Simulation summary

rhombohedral AlSCl (R3m) by LDA => elastic constant C33 40.63 GPa, elastic constant C44 8.18 GPa, Poisson's ratio (Hill average) 0.269
hexagonal NiY2Ge3 (P6/mmm), -1.5% biaxial strain in the (11-20) plane by PET-OMat-S (machine-learned potential) => energy relative to the unstrained cell 4.985 meV/atom, mean in-plane stress, positive in tension -2.747 GPa
EuSi2 (I41/amd) by HISS => net magnetic moment 2.34 μB per atom
Sc3VO6 (R3) by MS-B86bl => theoretical band gap 0.00 eV